First-principles data

1. clean (111)-oriented aluminum surface, recoil ejection of Al from the surface, kick along the outward normal to the Al atom, which has 9 Al-Al bonds to the surface and is outermost, 0.83 nm² cell at 0 K: r2SCAN molecular dynamics (remark: this method missed its lab check on differences between elements' cohesive energies; from the kinematics of one elastic head-on hit from behind, so not a sputtering threshold) minimum He ion energy to give the threshold recoil 9.79 eV, minimum Ne ion energy to give the threshold recoil 4.50 eV, minimum Ar ion energy to give the threshold recoil 4.58 eV, minimum Kr ion energy to give the threshold recoil 5.98 eV, minimum Xe ion energy to give the threshold recoil 7.79 eV, minimum electron energy to give the threshold recoil 51.6 keV
2. p(2×2)-reconstructed clean Ge(100) with buckled dimers, recoil ejection of Ge from the surface, kick along the outward normal to the Ge atom, which has 3 Ge-Ge bonds to the surface and is outermost, 1.28 nm² cell at 0 K: r2SCAN molecular dynamics (remark: this method missed its lab check on differences between elements' cohesive energies; from the kinematics of one elastic head-on hit from behind, so not a sputtering threshold) minimum He ion energy to give the threshold recoil 33.1 eV, minimum Ne ion energy to give the threshold recoil 9.62 eV, minimum Ar ion energy to give the threshold recoil 7.15 eV, minimum Kr ion energy to give the threshold recoil 6.58 eV, minimum Xe ion energy to give the threshold recoil 7.13 eV, minimum electron energy to give the threshold recoil 184 keV